Computed values

With DFT-PBEsol, we obtain for scandium nickel silicide (ScNi₂Si₂) in I4/mmm (remark: not checked against measurements) a ballistic conductance per area (across the (001) plane) of 0.994 ×10¹⁵ S/m², a ballistic conductance per area (across the (100) plane) of 0.745 ×10¹⁵ S/m², a ballistic conductance per area (across the (110) plane) of 0.704 ×10¹⁵ S/m², a ballistic conductance per area (across the (101) plane) of 0.793 ×10¹⁵ S/m², a ballistic conductance per area (across the (111) plane) of 0.734 ×10¹⁵ S/m² and a ballistic conductance per area (mean over all planes) of 0.836 ×10¹⁵ S/m².
Calculations on W(OH) adsorbed on the W (110) facet with r2SCAN+rVV10//rev-vdW-DF2 (remark: the same calculation in rev-vdW-DF2 missed its lab check) yield a formation energy (against W(s), H2O(g) and H2(g)) of -0.23 eV.
Calculations on the P_C-Hᵢ complex in 4H-silicon carbide in P6₃mc (4H polytype, charge 0, Cs symmetry, local vibrational mode: the 2nd highest of 3) with HSE06 at r2SCAN's lattice yield a harmonic wavenumber of 1462 cm-1.
Calculations on the reaction O-H* + O-MoCl4* → (O)2MoCl3* + HCl (later ligand exchange; following O-H* + MoCl5 → O-MoCl4* + HCl; the grafted Mo is bonded to one O and one OH of the surface) on non-crystalline SiO₂ with 4.1 surface OH per nm² (1.45 nm² supercell) with transition-state theory on HSE06-D3(BJ)//r2SCAN+rVV10 with a ωB97M-V cluster correction (remark: r2SCAN+rVV10 missed its lab check on barriers; a higher saddle may lie on the way; one patch of a glass that a learned potential made; the products lie above the transition state) yield a log10 of the rate constant of crossing the barrier in s⁻¹ (100 °C) of 4.7, a log10 of the rate constant of crossing the barrier in s⁻¹ (200 °C) of 6.3, a log10 of the rate constant of crossing the barrier in s⁻¹ (300 °C) of 7.3 and a log10 of the rate constant of crossing the barrier in s⁻¹ (400 °C) of 8.0.
With TASK, we obtain for B19 AuCd in Pmma (remark: not checked against measurements) a ballistic conductance per area (across the (001) plane) of 0.781 ×10¹⁵ S/m², a ballistic conductance per area (across the (100) plane) of 0.818 ×10¹⁵ S/m², a ballistic conductance per area (across the (010) plane) of 0.808 ×10¹⁵ S/m², a ballistic conductance per area (across the (110) plane) of 0.810 ×10¹⁵ S/m², a ballistic conductance per area (across the (101) plane) of 0.813 ×10¹⁵ S/m² and a ballistic conductance per area (across the (011) plane) of 0.793 ×10¹⁵ S/m².
With DFT-r2SCAN, we obtain for the (0001) I2 intrinsic stacking fault in gallium nitride (GaN) in P6₃mc an expansion normal to the fault of 0.009 Å and a step in an electron's potential energy across the fault (going towards the cation face) of -0.191 eV.
Calculations on gaseous AlMe(NEtMe) (name: (ethylmethylamido)(methyl)aluminium) with ωB97X-D3(BJ) yield a Al-C distance (center to ligand) of 1.972 Å, a Al-N distance of 1.789 Å and a C-Al-N angle of 117 degrees.
Calculations on Nb_Ga in gallium arsenide (GaAs) (1×10^20 uncharged defects per cm³, each with 2 unpaired electrons) with r2SCAN + T-matrix and Boltzmann transport (remark: this method missed its lab check; leaves out scattering by the defect's spin or reorientation) yield a lattice thermal conductivity at 300 K (with only the defect's mass change) of 40.3 W/(m K) and a lattice thermal conductivity at 300 K (with only the defect's force-constant change) of 32.3 W/(m K).
With HSE06 (partly with r2SCAN force constants) + T-matrix and Boltzmann transport, we obtain for P_Ge in zinc-blende GeSi (ordered approximant, net defect charge +1 e, 1×10²⁶ defects/m³, e-ph scattering omitted) (remark: the same calculation in r2SCAN missed its lab check on dopants that give free carriers; the real, disordered material conducts heat much less well) a mean phonon-defect scattering rate (0.5 THz) of 0.0034 ns⁻¹, a mean phonon-defect scattering rate (1 THz) of 0.056 ns⁻¹, a mean phonon-defect scattering rate (1.5 THz) of 0.30 ns⁻¹, a mean phonon-defect scattering rate (2 THz) of 1.1 ns⁻¹, a mean phonon-defect scattering rate (3 THz) of 15 ns⁻¹ and a mean phonon-defect scattering rate (4 THz) of 54 ns⁻¹.
Calculations on interstitial Fe in diamond cubic Si in Fd-3m (charge 0, spin 1, about Td symmetry, nucleus: Si with 4 Si at 2.35 to 2.36 Å, 4.72 Å from the atom with the most spin, mean of 4 alike) with DFT-HSE06 (remark: the isotropic part lacks core polarization) yield a principal ²⁹Si hyperfine value (smallest in size) of 0.50 MHz, a principal ²⁹Si hyperfine value (middle in size) of 1.16 MHz and a principal ²⁹Si hyperfine value (largest in size) of 1.16 MHz.
With ωB97X-D3(BJ), we obtain for gaseous Fe(C4H6)⁻ (quartet, anion of: (butadiene)iron) (remark: a ground state's spin is unsure) a Hirshfeld charge on the Fe atom of -0.20 e, a Hirshfeld charge on the butadiene ligand of -0.79 e, a Hirshfeld spin population on the Fe atom of 2.92 and a Hirshfeld spin population on the butadiene ligand of 0.08.
Calculations on the reaction HfCp(NMe2)3 → Hf(C5H5)(NMe2)2* + NMe2* (HfCp(NMe2)3 = (cyclopentadienyl)tris(dimethylamido)hafnium) on bare Cu(111) (0.88 nm² cell) with optB88-vdW//r2SCAN+rVV10 (remark: r2SCAN+rVV10 missed its lab check on barriers; crowded by its periodic images) yield an activation barrier (from the adsorbed state) of 0.61 eV and a transition-state energy (relative to the separated reactants) of -0.40 eV.
With r2SCAN on r2SCAN+rVV10 geometries, we obtain for intact adsorbed EtSH on non-crystalline Al₂O₃ carrying 7.2 OH per nm² of surface (θ = 0.90 nm⁻²) (remark: one small patch, and a learned potential made the glass; the surface is metastable, as it has a lower form) a shift of the vacuum level by the adsorbate (relative to the adsorbate-free surface) of -0.55 eV.
Calculations on the elementary step cyclo[C(CHCH₃)CHCHCHCH]_ads → cyclo[C(CCH₃)CHCHCHCH]_ads + H_ads at the Si-terminated CoSi₂(111) surface with harmonic transition-state theory on r2SCAN+rVV10//rev-vdW-DF2 (remark: the same calculation in rev-vdW-DF2 missed its lab check on barriers) yield a log10 of the forward rate constant in s⁻¹ (200 °C) of 5.0, a log10 of the forward rate constant in s⁻¹ (300 °C) of 6.4, a log10 of the forward rate constant in s⁻¹ (400 °C) of 7.4, a log10 of the backward rate constant in s⁻¹ (300 °C, per site at unit coverages) of 8.0 and a log10 of the reaction probability per collision from the gas (300 °C) of 0.0.
With r2SCAN-D4//ωB97X-D3(BJ), we obtain for TiF⁺ formation from gas-phase TiF₂ (e⁻ + TiF₂ → TiF⁺ + F + 2e⁻) (remark: not checked against measurements) a thermochemical threshold energy at 0 K of 13.58 eV.
With HSE06 on r2SCAN geometries, we obtain for a Zn atom (bonded to 4 O; 3.93 Å from the defect) at an O vacancy (charge +2; the missing O was bonded to 1 In and 3 Zn; nearest metals In at 2.1 Å, Zn at 2.3 Å, Zn at 2.7 Å, Zn at 3.1 Å and Zn at 3.2 Å) in amorphous In-Zn mixed oxide with a molar In-to-Zn ratio of 1:3 (remark: such values missed their lab check; a learned potential made the glass) a quadrupole coupling C_Q of ⁶⁷Zn of 14.1 MHz.
With DFT-r2SCAN, we obtain for a two-dimensional SnSe monolayer with the SnS-type lattice (ε_biaxial = -2%, optimised from a polar initial guess) (remark: not checked against measurements) a valence band maximum relative to the vacuum above of -4.524 eV and a conduction band minimum relative to the vacuum above of -3.284 eV.
Calculations on gaseous Mo(CO)2(PMe3)⁺ (doublet, cation of: dicarbonyl(trimethylphosphine)molybdenum) with r2SCAN-D4//ωB97X-D3(BJ) yield an electronic energy of the quartet relative to the doublet of 0.58 eV.
With DFT-r2SCAN, we obtain for an O atom (bonded to 2 In, 1 Ga and 1 Zn; 2.06 Å from the defect) at an O vacancy holding one H (charge -1; as H on metal; the missing O was bonded to 2 In, 1 Ga and 1 Zn; nearest metals In at 1.6 Å, In at 2.0 Å, Zn at 2.2 Å, Ga at 3.3 Å and Ga at 3.4 Å) in non-crystalline InGaZnO₄ (remark: such values missed their lab check; a learned potential made the glass; metals trap two of the electrons, and in HSE06 such forms are almost never as stable as charge +1) a quadrupole coupling C_Q of ¹⁷O of 1.85 MHz and a field-gradient asymmetry η of 0.40.
Calculations on an antiparallel bilayer of SnS2 with its upper layer shifted 1/6 of the cell's long diagonal from AbC CbA stacking (sites lettered from the bottom, anions in capitals, AbC AcB is at 1/3) with r2SCAN+rVV10 (remark: not checked against measurements) yield an energy relative to AbC AcB stacking of 47.90 meV per unit cell, an interlayer spacing between the facing atomic planes of 3.487 Å and an electrostatic potential step (vacuum above minus below) of 0.3 mV.
Calculations on the reaction TiCpCl* → TiCl* + (Cp)* on Si-terminated C49-TiSi2(021) (axes a < c < b) with optB88-vdW//rev-vdW-DF2 (remark: the same calculation in rev-vdW-DF2 missed its lab check; the surface itself rearranges; the barrier may be far too high, as the path may not begin at the reactant's lowest pose; DFT didn't follow the whole path) yield an activation barrier from the adsorbed reactant of 1.45 eV.
Calculations on PH₃* on Ni/Si-terminated NiSi(111) with rev-vdW-DF2 yield a shortest bond from adsorbate P to surface Ni of 2.19 Å and a longest P-H bond length within the adsorbate of 1.43 Å.
With PBE0-D3(BJ), we obtain for the gas-phase reaction Ti(OiPr)4 → TiH(OiPr)3 + Me2CO (remark: not checked against measurements) a reaction enthalpy at 298 K of 204.1 kJ/mol and a reaction entropy at 298 K and 1 bar of 204 J/(mol K).
Calculations on substitutional Bi solute on the C site at a coherent (111) twin boundary in carbon (C) in Fd3̄m (charge state +1) with HSE06 on r2SCAN geometries (remark: not checked against measurements) yield a segregation energy (on the site nearest the fault plane, negative if bound) of -0.545 eV.